Computed values

LAK on r2SCAN geometries gives an In atom (neighbours O at 2.08, 2.09, 2.13, 2.26 and 2.27 Å; nearest metal Zn at 3.10 Å; 2.35 Å from the defect) at an O vacancy (charge +1; the missing O was bonded to 3 In and 1 Zn; nearest metals In at 2.1 Å, In at 2.3 Å, In at 2.4 Å, Zn at 2.4 Å and Zn at 3.0 Å) in a-InGaZnO₄ (remark: a learned potential made the glass; it may ionize in a larger cell; this form is never the stable one in HSE06) a l = 0 component of the spin population in the atom's PAW augmentation sphere of 0.010 electrons, a p-electron spin moment of the atom within its PAW sphere of 0.001 electrons and a d-orbital spin population in the atom's PAW sphere of 0.001 electrons.